Simulation summary

We ran MACE-MPA-0 (machine-learned potential) on ordered Cd₀.₂₅Zn₀.₇₅O (space group P4̄3m) and found that its lowest optical phonon at the zone centre (negative if imaginary) is 93.43 cm⁻¹.
We ran DFT (PBEsol) on a sheet of MoS2 (-0.8% biaxial strain in its plane) and found that its lowest optical phonon at the zone centre (negative if imaginary) is 287.4 cm⁻¹.
We ran PET-OMAD-S (machine-learned potential) on ordered Ta₀.₅Nb₀.₅W (space group F4̄3m) (P = 12 GPa) and found that its lowest optical phonon at the zone centre (negative if imaginary) is 160.9 cm⁻¹.
We ran DFT (PBEsol) on Li₂SbPO₆ (space group R3̄) and found that its lowest optical phonon at the zone centre (negative if imaginary) is 160.9 cm⁻¹.